With DFT (PBE), we obtain for face-centered cubic Au (at a pressure of 16 GPa) a density of states within about 0.2 eV of the Fermi level of 0.273 states/eV per atom and a mean Fermi velocity of 13.71 10⁵ m/s.

Calculations on Hg2PI [R3m] (-2.4% uniaxial strain along [11-20]) with PBE+D3(BJ) (remark: doubtful) yield a density of states within about 0.2 eV of the Fermi level of 0.048 states/eV per atom.

With DFT (PBEsol), we obtain for BiIn$_{5}$Sb$_{4}$ [#160] (under uniaxial strain of +1.5% in the [0001] direction) a mean transverse strain of -0.358 %.

With EAM (force field), we obtain for the Co-Au-Cu compound CoAu$_{2}$Cu [#12] (under biaxial strain of +2% in the (100) plane, other dimensions fixed) an energy relative to the unstrained cell of 12.45 meV/atom and a mean in-plane stress, positive in tension of 6.651 GPa.